compound & space group & method & result \\
\hline
TiCo$_4$Cu$_3$ & I4/mmm & PBEsol+DMFT & largest screened d-shell local moment in the paramagnetic phase 0.710 μ_B; max. d-shell μ$_{inst}$ 1.624 μ_B; mass enhancement factor 2.192 \\
Mn$_3$Pd$_2$PtNi$_6$ & C2/m & PBEsol+DMFT & largest screened d-shell local moment in the paramagnetic phase 3.730 μ_B; max. d-shell μ$_{inst}$ 3.856 μ_B \\
HfNiCuIn & F$\bar{4}$3m & PBEsol+DMFT & largest screened d-shell local moment in the paramagnetic phase 0.064 μ_B; max. d-shell μ$_{inst}$ 0.995 μ_B; mass enhancement factor 1.127 \\
LaRu$_2$P$_2$ & Fmmm & PBEsol+DMFT & largest screened d-shell local moment in the paramagnetic phase 0.047 μ_B; max. d-shell μ$_{inst}$ 1.446 μ_B; mass enhancement factor 1.057 \\